Calculated properties

Compound	Symmetry	Case	Method	Disordering temperature T_dis (DFT-scaled MLIP-CE) [K]	Onset temperature of the fully disordered phase (DFT-scaled ML-potential cluster expansion) [K]	Antisite defect fraction xAS(1000 K) from a DFT-scaled MLFF cluster expansion [%]	Chemical ordering energy from a cluster expansion fitted to a machine-learning potential and rescaled to DFT [meV/atom]
NiCuAl3	P3m1, No. 156	pair: Cu Ni	PET-OMATPES scaled to r2SCAN, in a cluster expansion on structures that the potential relaxed and DFT didn't	210	220	50	6
LiPt2Zn	Fm-3m, No. 225	pair: Li Zn	PET-MAD scaled to r2SCAN, in a cluster expansion on structures that the potential relaxed and DFT didn't	561	602	50	22
CsRuIrAs2	I-4m2, No. 119	pair: Ir Ru	PET-MAD scaled to r2SCAN, in a cluster expansion on structures that the potential relaxed and DFT didn't	230	251	50	9